Simulation summary

bixbyite In2O3 in Ia-3, cubic, S replacing O (S_O), M_tot = 0 μ_B at q = +4, M_tot = 1 μ_B at q = +3, metastable state at q = +4 by r2SCAN meta-GGA (remark: the same atoms are lower as another defect; one charge is never the lowest (negative U); one vibration describes it poorly; one charge would lose its carrier to a band; the carrier changes its orbital on the way; the host also self-traps holes; from an extrapolated curve; such barriers missed their lab check, and real ones can be far lower) → E_b (Marcus), hole capture, q = +3 1.01 eV
isolated slab with 7 metal-atom layers built from bulk antipolar Pbca ZrO2 in the (201) orientation, indices in the a, b, c = 10.1, 5.3, 5.1 Å setting, adsorbate-free by r2SCAN+rVV10 (remark: not checked against measurements) → specific surface energy (mean of both faces) 1.75 J/m², energy with respect to the bulk monoclinic (P21/c) phase 607.7 meV per cation, relative energy of the parent bulk polymorph, referenced to bulk monoclinic P21/c 21.0 meV per cation, absolute value of the vacuum-level discontinuity across the film 0.00 eV
orthorhombic MoN in Pnma, orthorhombic, Co replacing Mo (Co_Mo) by PBEsol on r2SCAN geometries (remark: not checked against measurements; the perfect host can distort, which makes this less sure) → solution energy of Co relative to bulk Co and bulk Mo 1.63 eV
paired Si_Al and C_N substituents at the 180° DW on (10-10) in wz-AlN, IDB* zigzag inversion boundary, net charge 0 on the defect, crystal coordinates (0.333, 0.667, 0) and (-0.333, 0.333, 0) in the non-polar parent cell, defect density on the wall 1 per 93 Å², wall moving as a whole flat front by LDA on r2SCAN+rVV10 geometries (remark: not checked against measurements) → overall energy barrier for the domain wall to pass the defect, easier direction 3.289 eV, overall barrier to wall passage through the defect, higher-barrier direction 3.344 eV, domain-wall propagation barrier in the absence of the defect, at equal wall area 2.976 eV
the reaction HCN* → CH* + N* on Ru(0001) precovered with 5.9 N per nm², 1.02 nm² cell by r2SCAN+rVV10//rev-vdW-DF2 (remark: the same calculation in rev-vdW-DF2 missed its lab check on clean surfaces' barriers; the barrier may be too high, as the path starts above the reactants' lowest state) → forward barrier E_a,fwd, referenced to the adsorbed reactant 1.27 eV, E_a,rev (from separately adsorbed products) 1.61 eV, transition-state destabilisation relative to the clean surface, both energies referenced to the gas (positive = less stable) 1.51 eV
HfZrO4 in Pc, vacancy of O, polar orthorhombic phase, Hf and Zr in alternate (001) planes, charge 0, on the O site with 2 Hf at 2.12 to 2.24 Å and 2 Zr at 2.15 to 2.26 Å by r2SCAN meta-GGA (remark: such values missed their lab check) → O 1s initial-state CLS (binding-energy scale, perfect-crystal reference) of one atom at a distance of 2.4 Å from the defect centre 0.19 eV, mean initial-state O 1s binding energy shift of 2 atoms at 2.5 Å from the defect centre, relative to the pristine crystal 0.10 eV, mean initial-state O 1s binding energy shift of 2 atoms at 2.6 Å from the defect centre, relative to the pristine crystal 0.07 eV, mean initial-state O 1s binding energy shift of 2 atoms at 2.8 Å from the defect centre, relative to the pristine crystal 0.06 eV, O 1s initial-state CLS (binding-energy scale, perfect-crystal reference) of one atom at a distance of 3.2 Å from the defect centre 0.02 eV, O 1s initial-state CLS (binding-energy scale, perfect-crystal reference) of one atom at a distance of 3.4 Å from the defect centre -0.03 eV
clean (100) facet of TiN, ordered monolayer of the amine C18H39N (R-NH2 → RNH2*, R = octadecyl) by r2SCAN+rVV10 on rev-vdW-DF2 geometries (remark: this kind of calculation missed its lab check) → surface density that minimises the energy per adsorbed molecule (3.2, 3.74 and 4.48 compared) 3.20 molecules/nm²
amorphous InGaZnO4 cooled from the melt at 3 K/ps, O atom (bonded to 1 In, 1 Ga and 1 Zn; 3.40 Å from the defect) at an O vacancy (charge 0; the missing O was bonded to 1 Ga and 2 Zn; nearest metals Ga at 1.4 Å, Zn at 1.8 Å, Zn at 1.9 Å, Ga at 2.9 Å and Ga at 3.0 Å) by HSE06 on r2SCAN geometries (remark: such values missed their lab check; a learned potential made the glass) → nuclear quadrupole coupling constant C_Q of ¹⁷O -4.94 MHz
single gas-phase pair of neutral Na and Mn atoms, for the lowest state found, signed by the polarity of the manganese end by scalar-relativistic r2SCAN → dipole moment with the atoms 1 Å apart -2.08 D, dipole moment with the atoms 1.1 Å apart -2.61 D, dipole moment with the atoms 1.2 Å apart -3.18 D, dipole moment with the atoms 1.3 Å apart -3.33 D, dipole moment with the atoms 1.4 Å apart -2.99 D, dipole moment with the atoms 1.5 Å apart -2.66 D
H at an interstitial site in amorphous Ga-Zn oxide (Ga:Zn = 2:1 at. ratio), model 1 (168 atoms/cell) by r2SCAN + transition-state theory (remark: a learned potential made the glass; the activation energy is too high, to judge by measurements) → activation energy for defect diffusion (charge +1, 100–400 °C) 1.13 eV, log D_0 (base 10, D_0 in cm²/s) from the Arrhenius relation D = D_0 exp(-E_a/kT), q = +1, 100 to 400 °C -1.1
a 4-layer stack of MoSe2 in AbA BcB CaC BcB stacking, sites lettered from the bottom, anions in capitals by optB86b-vdW (remark: not checked against measurements) → vertical distance between the adjacent surface atomic planes of layers 1 and 2, counted from the bottom 3.167 Å, vertical distance between the adjacent surface atomic planes of layers 2 and 3, counted from the bottom 3.168 Å, vertical distance between the adjacent surface atomic planes of layers 3 and 4, counted from the bottom 3.167 Å
cubic PdAl in P2_13, cubic, Al self-interstitial (Al_i) by PBEsol + defect scattering theory (remark: not checked against measurements; may not be converged with the cell's size; another form has nearly the same energy) → residual resistivity increase per at.% of defects, dilute limit 16.8 μΩ cm per at.%
clean C54-TiSi2(001), O atom (bonded to Mo, and to Ti of the surface) of intact adsorbed MoO2Cl2, adsorbate coverage of 0.64 per nm² by r2SCAN on r2SCAN+rVV10 geometries (remark: the thin slab distorts; the surface is metastable, as it has a lower form; partly dissociated, with a bond stretched by over 18%; at best metastable, as a reacted form is lower) → ground-state QTAIM charge of O -1.02 e, Bader charge on core-ionised O, counting the hole's positive charge -0.71 e, increase in the adsorbate's Bader electron population with the core hole (an overestimate of the charge transfer) 0.83
single gas-phase pair of neutral Zn and Hg atoms, lowest electronic state found, head-on collision, vs. center-of-mass energy by scalar-relativistic ωB97M-V (remark: not checked against measurements) → r_min(E = 1 eV) 2.281 Å, r_min(E = 3 eV) 2.002 Å, r_min(E = 10 eV) 1.703 Å, r_min(E = 30 eV) 1.438 Å, r_min(E = 100 eV) 1.158 Å, r_min(E = 300 eV) 0.909 Å
gas-phase dissociation InH3(PMe3) → InH3 + PMe3 by r2SCAN-D4//ωB97X-D3(BJ) (remark: not checked against measurements) → bond dissociation energy at 0 K 0.94 eV
bulk Si (Fd-3m) containing As_Si defects at a site fraction of 1.85% (9.2×10²⁰ cm⁻³), non-SOC calculation, ordered array of neutral impurities, host at its undoped r2SCAN lattice constants by LAK on r2SCAN geometries (remark: not checked against measurements) → Fermi level position above the CBM (pristine host, same electron density, compensating jellium) 0.255 eV
amorphous In-Ga-Zn oxide (In:Ga:Zn = 2:3:1), O vacancy (charge +1; the missing O was bonded to 2 Ga and 1 Zn; nearest metals Ga at 1.8 Å, Ga at 1.8 Å, Zn at 2.7 Å, Ga at 3.5 Å and Zn at 3.5 Å) by r2SCAN meta-GGA (remark: not checked against measurements; a learned potential made the glass; this form is never the stable one in HSE06) → standard deviation of the full EPR spectrum due to In, Ga and H hyperfine splittings 41.0 mT, square root of the second central moment of the full EPR spectrum due to In, Ga and H hyperfine interactions without the nucleus contributing most 24.5 mT, spin delocalization (participation ratio, fraction of the ~170-atom cell) 0.043
the gas-phase ion-pair formation e⁻ + MnS2 → MnS⁺ + S⁻ + e⁻ by B2GP-PLYP-D3(BJ)//ωB97X-D3(BJ) (remark: not checked against measurements) → thermochemical onset at 0 K 8.80 eV
dissociative electron attachment to gas-phase CF2Br2 yielding CFBr2⁻ + F by PBE0-D3(BJ)//ωB97X-D3(BJ) (remark: not checked against measurements) → thermochemical onset at 0 K 2.52 eV
SiFCH3(ads) → CH3(ads) + SiF(ads) on δ-Ni2Si(100) with Ni termination, axes b < a < c by RPBE//rev-vdW-DF2 → forward barrier E_a,fwd, referenced to the adsorbed reactant 0.58 eV
diamond cubic Si, substitutional S dopant paired with a C interstitial (S_Si–C_i), charge +1, spin 1/2, about Cs symmetry, nucleus: Si with 1 S at 2.26 Å and 3 Si at 2.32 to 2.38 Å, 3.25 Å from the atom with the most spin, mean of 2 alike by r2SCAN on HSE06 geometries (remark: the isotropic part lacks core polarization) → ²⁹Si isotropic hyperfine coupling constant -26.8 MHz, ²⁹Si anisotropic HFCC A_aniso (A∥ = A_iso + 2A_aniso) -4.50 MHz
aqueous cleavage of the B-O bond of B(OH)2-OSi(OH)3 (a cluster model of borosilicate glass) by HF2⁻ with NH4⁺, 3 more waters included explicitly, 1 mol dm⁻³ etchant with its components already associated, proceeds associatively by ωB97M-V/SMD//B3LYP-D4 (remark: this method missed its lab check) → Gibbs free energy of the product complex relative to the separated reactants at 25 °C -12.1 kJ/mol
gaseous MoBr2(CO), name: dibromo(carbonyl)molybdenum by ωB97M-V//ωB97X-D3(BJ) → Mo 4d character of the excess-electron orbital in the relaxed anion 64 %, C 2p character of the excess-electron orbital in the relaxed anion 18 %, O 2p character of the excess-electron orbital in the relaxed anion 16 %, r.m.s. radius of the attached electron's orbital in the geometry-optimised anion 1.6 Å
pristine Mo(110), ordered monolayer of the thiol C11H24S (R-SH → RS* + ½ H2, R = undecyl), 1-molecule cell, 3.58 molecules/nm² by BEEF-vdW on rev-vdW-DF2 geometries (remark: this kind of calculation missed its lab check; such changes were mostly too negative) → coating-induced work function change -1.38 eV
bare Co(0001) surface, MoCl5 adsorbed on a full inhibitor layer of acetic acid (bound by AcOH → C2H3O2* + ½ H2; 6.8 per nm²), A = 1.47 nm² per cell by transition-state theory on optB88-vdW//r2SCAN+rVV10 (remark: not checked against measurements; each molecule is taken to wait as the bound ion; the adsorbed precursor is ionized, so this holds only at about one per cell; with estimated vibrations) → Arrhenius activation energy for molecular desorption (400 °C) 1.37 eV, 250 °C rate constant for desorption as the intact molecule, as log10(k/s⁻¹) 3.6, 400 °C rate constant for desorption as the intact molecule, as log10(k/s⁻¹) 6.6, 550 °C rate constant for desorption as the intact molecule, as log10(k/s⁻¹) 8.4
reaction TaClBr3(g) + e⁻ → TaClBr2⁺(g) + Br(g) + 2e⁻ by B2GP-PLYP-D3(BJ)//ωB97X-D3(BJ) (remark: not checked against measurements) → thermochemical onset at 0 K 11.14 eV
the gas-phase dissociation SiH2(C2H4) → SiH(C2H4) + H by PBE0-D3(BJ)//ωB97X-D3(BJ) (remark: not checked against measurements) → bond dissociation energy at 0 K 3.72 eV
Al(111) with a terrace Br coverage of 3.6 nm⁻², etch step *AlBr + *Br → AlBr2(g) (the Al is an adatom, and takes Br from the terrace), surface area of 1.10 nm² per cell by RPBE//r2SCAN+rVV10 (remark: not checked against measurements; another form of the site takes a further ligand with no barrier; the open-shell product is less sure; the saddle may be that of another motion) → effective activation energy E_a,eff (largest uphill climb from any state to a later one, desorption included) 1.44 eV
orthorhombic ZrSi in Cmcm, orthorhombic, Zr vacancy (V_Zr) by r2SCAN + transition-state theory with r2SCAN vibrations (remark: this method missed its lab check on diffusion in compounds; a lower path may exist) → log10(D_defect,a / cm² s⁻¹) at 300 °C -30.4
bare RuAl(110), surface Ru atom (bonded to H, 6 Al and 4 Ru, and to S of the adsorbate; 0.2 Å above the adsorbate-free surface's top heavy atom) beside reacted MeSH (split into CH3S (on Ru) and H (on Ru)), coverage 1.00 per nm² by r2SCAN ΔSCF on r2SCAN+rVV10 geometries (remark: its lab check passed, but had no case like this; its calibration, in a metal, may not carry over; other products may be lower) → Ru 3d5/2 core-electron binding energy (CEBE) from E_F on a scale anchored to one measured line 279.12 eV
first transition state in the aqueous cleavage of the Si-N bond of Si(NH2)3-NH2 (a cluster model of silicon nitride) by HF2⁻ with NH4⁺, 3 further explicit waters, etchant at 1 mol/L, its parts already together, associative path; at this point: Si-F forms by B3LYP-D4/C-PCM → Si-N bond distance (bond to the leaving group) 1.691 Å, imaginary-mode frequency ν_i (magnitude) 155 cm-1, forming Si–F bond distance 2.378 Å, ∠(incoming group···central atom–leaving group) 78 degrees
Si-Ge bond breaking by HF2⁻(aq) in SiGe modeled as a SiH2(GeH3)-GeH3 cluster, 3 extra explicit H2O, [etchant] = 1 M, associative pathway by PBE0-D3(BJ)/SMD//B3LYP-D4 (remark: this method missed its lab check) → Gibbs free energy of the reactant complex relative to the separated reactants at 25 °C 30.0 kJ/mol, G_rel of the 1st TS (forming Si–F bond, 25 °C, zero at separated reactants) 61.9 kJ/mol, ΔG of the first intermediate (adduct) vs. separated reactants at 25 °C 59.6 kJ/mol, relative Gibbs energy ΔG of INT2 (bond cleaved, incoming group bound to the central atom, 25 °C, separated reactants as zero) 85.0 kJ/mol, Gibbs energy at 25 °C of the third activated complex (formation of the Si–F bond and transfer of hydrogen) taking the separated reactants as zero 87.6 kJ/mol, G(Int3) − G(separated reactants) at 25 °C (Int3: bond cleaved, new group on the centre) 85.6 kJ/mol